Task: estimate the DFT-r2SCAN result for a substitutional gallium impurity at the tin site (Ga(Sn)) in inverse spinel zinc orthostannate (space group P4_122).
Answer: distance from the Ga atom to its nearest neighbour, O (charge +1) 1.92 Å, displacement of the Ga atom from the lattice site (charge +1) 0.31 Å, distance from the Ga atom to its nearest neighbour, O (charge 0) 1.97 Å, displacement of the Ga atom from the lattice site (charge 0) 0.03 Å, distance from the Ga atom to its nearest neighbour, O (charge -1) 1.96 Å and displacement of the Ga atom from the lattice site (charge -1) 0.01 Å